Simulation summary

Task: estimate the PBEsol result for PtPdSe2S2 in P21/c (remark: without LO-TO splitting).
Answer: maximum zone-center phonon frequency (no LO-TO splitting) 415 cm⁻¹

Q: What does SevenNet-l3i5 (machine-learned potential) give for rhombohedral ScAlO3 (scandium aluminate) in R3c (remark: without LO-TO splitting)?
A: The maximum zone-center phonon frequency (no LO-TO splitting) is 683 cm⁻¹.